First-principles data

crystal & system & method & remark & result \\
\hline
In-Zn-O in the amorphous phase (In:Zn at. ratio 1:2) & O atom (bonded to 4 Zn at 1.92 to 2.07 Å), defect-free, melt-quenched sample 5 & LAK on r2SCAN geometries & such values missed their lab check; a learned potential made the glass & quadrupole coupling C_Q of ¹⁷O -1.35 MHz \\
amorphous phase of In-Ga-Zn-O with 2:1:3 cation stoichiometry & O atom (bonded to 1 In and 3 Zn; 3.72 Å from the defect) at interstitial H (charge +1; as a hydroxyl; nearest metals In at 2.4 Å, Zn at 2.4 Å, Zn at 2.5 Å, Zn at 2.6 Å and Zn at 2.7 Å) & r²SCAN & such values missed their lab check; a learned potential made the glass & quadrupole coupling C_Q of ¹⁷O 1.29 MHz; field-gradient asymmetry η 0.71 \\
amorphous In-Zn oxide (In:Zn = 1:5) & O atom (bonded to 2 In and 2 Zn; 3.71 Å from the defect) at an O vacancy holding one H (charge +1; as H on metal; the missing O was bonded to 2 In and 2 Zn; nearest metals Zn at 2.0 Å, In at 2.2 Å, Zn at 2.3 Å, In at 2.4 Å and In at 2.8 Å) & r²SCAN & such values missed their lab check; a learned potential made the glass & quadrupole coupling C_Q of ¹⁷O -2.77 MHz; field-gradient asymmetry η 0.45 \\
In-Ga-O in the amorphous phase (In:Ga at. ratio 2:1) & O atom (bonded to 2 In and 1 Ga; 1.98 Å from the defect) at interstitial H (charge +1; as a hydroxyl; nearest metals In at 2.5 Å, In at 2.7 Å, Ga at 2.7 Å, In at 2.7 Å and In at 2.9 Å) & LAK on r2SCAN geometries & such values missed their lab check; a learned potential made the glass & quadrupole coupling C_Q of ¹⁷O 3.50 MHz \\
Ga-Zn-O in the amorphous phase (Ga:Zn at. ratio 2:1) & O atom (bonded to 2 Ga and 1 Zn; 3.58 Å from the defect) at interstitial H (charge -1; as H on metal; nearest metals Ga at 1.5 Å, Zn at 2.4 Å, Ga at 2.5 Å, Ga at 2.9 Å and Ga at 3.3 Å) & r²SCAN & such values missed their lab check; a learned potential made the glass; usually not the lowest form at this charge & quadrupole coupling C_Q of ¹⁷O 3.24 MHz; field-gradient asymmetry η 0.60 \\
In-Ga-O in the amorphous phase (In:Ga at. ratio 3:1) & O atom (bonded to 2 In and 1 Ga; 3.59 Å from the defect) at an O vacancy with one H 2.3 Å away (charge -1; as H on metal; the missing O was bonded to 3 In; the metals nearest to the vacant site are In at 1.3 Å, In at 2.0 Å, In at 2.5 Å, In at 3.7 Å and In at 3.8 Å) & LAK on r2SCAN geometries & such values missed their lab check; a learned potential made the glass; the structure isn't a minimum in HSE06; it may ionize in a larger cell; metals trap two of the electrons, and in HSE06 such forms are almost never as stable as charge +1 & quadrupole coupling C_Q of ¹⁷O 5.61 MHz \\
amorphous phase of In-Ga-Zn-O with 2:1:1 cation stoichiometry & O atom (bonded to 4 In; 3.65 Å from the defect) at interstitial H (charge -1; as a hydroxyl; nearest metals Zn at 2.6 Å, In at 2.7 Å, In at 3.0 Å, In at 3.1 Å and In at 3.1 Å) & HSE06 on r2SCAN geometries & such values missed their lab check; a learned potential made the glass; metals trap two of the electrons, and in HSE06 such forms are almost never as stable as charge +1; includes a lasting rearrangement of the glass & quadrupole coupling C_Q of ¹⁷O 2.20 MHz \\
In-Zn-O in the amorphous phase (In:Zn at. ratio 2:1) & O atom (bonded to 3 In and 1 Zn at 1.94 to 2.20 Å), defect-free, melt-quenched sample 6 & r2SCAN with semicore states & such values missed their lab check; a learned potential made the glass & quadrupole coupling C_Q of ¹⁷O 2.25 MHz \\
Ga-Zn-O in the amorphous phase (Ga:Zn at. ratio 5:1) & O atom (bonded to 3 Ga; 2.77 Å from the defect) at interstitial H (charge -1; as H on metal; nearest metals Ga at 1.6 Å, Zn at 1.9 Å, Ga at 3.0 Å, Ga at 3.2 Å and Ga at 3.2 Å) & HSE06 on r2SCAN geometries & such values missed their lab check; a learned potential made the glass; usually not the lowest form at this charge & quadrupole coupling C_Q of ¹⁷O 4.62 MHz \\
In-Ga-O in the amorphous phase (In:Ga at. ratio 1:5) & O atom (bonded to 3 Ga; 3.72 Å from the defect) at interstitial H (charge -1; as H on metal; nearest metals Ga at 1.6 Å, Ga at 1.7 Å, Ga at 2.7 Å, Ga at 3.1 Å and Ga at 3.1 Å) & HSE06 on r2SCAN geometries & such values missed their lab check; a learned potential made the glass; usually not the lowest form at this charge & quadrupole coupling C_Q of ¹⁷O 6.31 MHz \\
In-Ga-O in the amorphous phase (In:Ga at. ratio 1:1) & O atom (bonded to 2 In and 1 Ga at 1.83 to 2.14 Å), defect-free, melt-quenched sample 7 & LAK on r2SCAN geometries & such values missed their lab check; a learned potential made the glass & quadrupole coupling C_Q of ¹⁷O 3.94 MHz \\
amorphous phase of In-Ga-Zn-O with 5:1:6 cation stoichiometry & O atom (bonded to 2 In, 1 Ga and 1 Zn; 3.09 Å from the defect) at an O vacancy (charge +2; the missing O was bonded to 3 In and 1 Ga; nearest metals In at 2.4 Å, In at 2.5 Å, Ga at 2.6 Å, In at 2.8 Å and Zn at 3.4 Å) & LAK on r2SCAN geometries & such values missed their lab check; a learned potential made the glass; the sign means little, as η is near 1 & quadrupole coupling C_Q of ¹⁷O 3.13 MHz \\
In-Zn-O in the amorphous phase (In:Zn at. ratio 1:3) & O atom (bonded to 2 In and 2 Zn; to 2 In and 1 Zn without the defect; 3.36 Å from the defect) at interstitial H (charge +1; as a hydroxyl; nearest metals Zn at 2.4 Å, Zn at 2.4 Å, Zn at 2.5 Å, Zn at 2.5 Å and In at 3.0 Å) & r²SCAN & such values missed their lab check; a learned potential made the glass; includes a lasting rearrangement of the glass & quadrupole coupling C_Q of ¹⁷O -3.48 MHz; field-gradient asymmetry η 0.81 \\
amorphous phase of In-Ga-Zn-O with 4:1:1 cation stoichiometry & O atom (bonded to 3 In; 3.61 Å from the defect) at an O vacancy (charge 0; the missing O was bonded to 3 In; nearest metals In at 1.5 Å, In at 2.3 Å, In at 2.8 Å, In at 3.8 Å and In at 3.9 Å) & LAK on r2SCAN geometries & such values missed their lab check; a learned potential made the glass; includes a lasting rearrangement of the glass & quadrupole coupling C_Q of ¹⁷O 4.89 MHz \\
amorphous phase of In-Ga-Zn-O with 1:1:2 cation stoichiometry & O atom (bonded to 2 Ga and 1 Zn; 3.01 Å from the defect) at an O vacancy holding one H (charge +1; as H on metal; the missing O was bonded to 1 In and 2 Zn; nearest metals Zn at 1.9 Å, Zn at 1.9 Å, In at 2.8 Å, Ga at 3.2 Å and Ga at 3.4 Å) & HSE06 on r2SCAN geometries & such values missed their lab check; a learned potential made the glass & quadrupole coupling C_Q of ¹⁷O 5.66 MHz \\
amorphous In-Ga-Zn oxide (In:Ga:Zn = 3:2:1) & O atom (bonded to 1 In, 1 Ga and 1 Zn; 3.46 Å from the defect) at interstitial H (charge -1; as H on metal; nearest metals Ga at 1.5 Å, In at 2.3 Å, Ga at 3.4 Å, Ga at 3.7 Å and Zn at 3.8 Å) & LAK on r2SCAN geometries & such values missed their lab check; a learned potential made the glass; usually not the lowest form at this charge; includes a lasting rearrangement of the glass & quadrupole coupling C_Q of ¹⁷O 5.69 MHz \\
amorphous phase of In-Ga-Zn-O with 10:1:1 cation stoichiometry & O atom (bonded to 2 In, 1 Ga and 1 Zn; to 3 In and 1 Ga without the defect; 2.40 Å from the defect) at an O vacancy holding two H (charge +2; as one H on metal and a hydroxyl; the missing O was bonded to 2 Ga and 1 Zn; nearest metals Ga at 1.8 Å, Zn at 1.9 Å, Ga at 2.8 Å, Ga at 3.2 Å and In at 3.5 Å) & r²SCAN & such values missed their lab check; a learned potential made the glass; the sign means little, as η is near 1 & quadrupole coupling C_Q of ¹⁷O -1.83 MHz; field-gradient asymmetry η 0.97 \\
amorphous In-Ga-Zn oxide (In:Ga:Zn = 1:3:6) & O atom (bonded to 1 In, 2 Ga and 1 Zn; 3.43 Å from the defect) at an O vacancy (charge +2; the missing O was bonded to 2 Ga and 2 Zn; nearest metals Zn at 2.1 Å, Ga at 2.5 Å, Zn at 2.5 Å, Ga at 3.3 Å and Ga at 3.3 Å) & LAK on r2SCAN geometries & such values missed their lab check; a learned potential made the glass; includes a lasting rearrangement of the glass & quadrupole coupling C_Q of ¹⁷O -1.35 MHz \\
Ga-Zn-O in the amorphous phase (Ga:Zn at. ratio 1:1) & O atom (bonded to 1 Ga and 3 Zn; 3.73 Å from the defect) at interstitial H (charge -1; as a hydroxyl; nearest metals Ga at 2.5 Å, Ga at 2.6 Å, Zn at 2.6 Å, Zn at 2.9 Å and Zn at 3.4 Å) & r²SCAN & such values missed their lab check; a learned potential made the glass; metals trap two of the electrons; includes a lasting rearrangement of the glass & quadrupole coupling C_Q of ¹⁷O -2.21 MHz; field-gradient asymmetry η 0.68 \\
amorphous phase of In-Ga-Zn-O with 1:4:1 cation stoichiometry & O atom (bonded to 2 Ga and 1 Zn at 1.84 to 2.03 Å), defect-free, melt-quenched sample 8 & LAK on r2SCAN geometries & such values missed their lab check; a learned potential made the glass & quadrupole coupling C_Q of ¹⁷O 3.61 MHz \\
amorphous phase of In-Ga-Zn-O with 1:2:1 cation stoichiometry & O atom (bonded to 3 Ga at 1.84 to 1.91 Å), defect-free, melt-quenched sample 5 & LAK on r2SCAN geometries & such values missed their lab check; a learned potential made the glass & quadrupole coupling C_Q of ¹⁷O 3.94 MHz \\
In-Zn-O in the amorphous phase (In:Zn at. ratio 1:1) & O atom (bonded to 1 In and 3 Zn; 3.39 Å from the defect) at interstitial H (charge +1; as a hydroxyl; nearest metals In at 2.6 Å, Zn at 2.6 Å, In at 2.6 Å, In at 2.7 Å and In at 3.2 Å) & HSE06 on r2SCAN geometries & such values missed their lab check; a learned potential made the glass; the sign means little, as η is near 1 & quadrupole coupling C_Q of ¹⁷O -2.43 MHz \\
amorphous In-Ga-Zn oxide (In:Ga:Zn = 1:3:2) & O atom (bonded to 2 Ga and 1 Zn; 3.56 Å from the defect) at an O vacancy holding one H (charge +1; as H on metal; the missing O was bonded to 3 Ga; nearest metals Ga at 1.8 Å, Ga at 1.8 Å, Ga at 3.3 Å, Ga at 3.4 Å and Ga at 3.4 Å) & LAK on r2SCAN geometries & such values missed their lab check; a learned potential made the glass & quadrupole coupling C_Q of ¹⁷O 3.81 MHz \\
amorphous In-Ga oxide (In:Ga = 1:2) & O atom (bonded to 3 Ga; 2.39 Å from the defect) at interstitial H (charge -1; as H on metal; nearest metals Ga at 1.6 Å, Ga at 2.2 Å, Ga at 2.6 Å, In at 2.8 Å and Ga at 3.1 Å) & LAK on r2SCAN geometries & such values missed their lab check; a learned potential made the glass; usually not the lowest form at this charge & quadrupole coupling C_Q of ¹⁷O 4.62 MHz \\
amorphous Ga2O3 (a-Ga2O3) & O atom (bonded to 3 Ga at 1.81 to 2.01 Å), defect-free, melt-quenched sample 6 & LAK on r2SCAN geometries & such values missed their lab check; a learned potential made the glass & quadrupole coupling C_Q of ¹⁷O 5.07 MHz \\
amorphous phase of In-Ga-Zn-O with 2:3:1 cation stoichiometry & O atom (bonded to 1 In, 1 Ga and 2 Zn; 3.90 Å from the defect) at interstitial H (charge -1; as a hydroxyl; nearest metals Ga at 2.6 Å, Ga at 2.6 Å, Ga at 2.8 Å, Ga at 3.4 Å and Zn at 3.4 Å) & LAK on r2SCAN geometries & such values missed their lab check; a learned potential made the glass; it may ionize in a larger cell; metals trap two of the electrons, and in HSE06 such forms are almost never as stable as charge +1 & quadrupole coupling C_Q of ¹⁷O -0.94 MHz \\
amorphous Ga-Zn oxide (Ga:Zn = 1:5) & O atom (bonded to 1 Ga and 2 Zn at 1.81 to 1.95 Å), defect-free, quenched sample 6 & r2SCAN with semicore states & such values missed their lab check; a learned potential made the glass & quadrupole coupling C_Q of ¹⁷O 4.63 MHz \\
amorphous phase of In-Ga-Zn-O with 5:1:3 cation stoichiometry & O atom (neighbours Zn at 1.96 Å (which has 3 O), Zn at 2.05 Å (5 O), In at 2.13 Å (6 O), In at 2.28 Å (5 O); 2.53 Å from the defect) at an O vacancy with one H 3.0 Å away (charge -1; as H on metal; the missing O was bonded to 1 Ga and 2 Zn; the metals nearest to the vacant site are Ga at 1.6 Å, Zn at 1.7 Å, Zn at 2.0 Å, Zn at 3.0 Å and Zn at 3.2 Å) & LAK on r2SCAN geometries & such values missed their lab check; a learned potential made the glass; it may ionize in a larger cell; metals trap two of the electrons, and in HSE06 such forms are almost never as stable as charge +1 & quadrupole coupling C_Q of ¹⁷O 1.63 MHz; field-gradient asymmetry η 0.74 \\
amorphous InGaZnO4 of low density (4.75 g/cm³) & O atom (bonded to 1 In, 1 Ga and 1 Zn; 3.77 Å from the defect) at an O vacancy holding two H (charge 0; as two H on metals; the missing O was bonded to 1 In and 3 Zn; nearest metals Zn at 1.8 Å, In at 1.9 Å, Zn at 2.0 Å, Zn at 3.2 Å and Zn at 3.2 Å) & r²SCAN & such values missed their lab check; a learned potential made the glass; includes a lasting rearrangement of the glass & quadrupole coupling C_Q of ¹⁷O 3.80 MHz; field-gradient asymmetry η 0.37 \\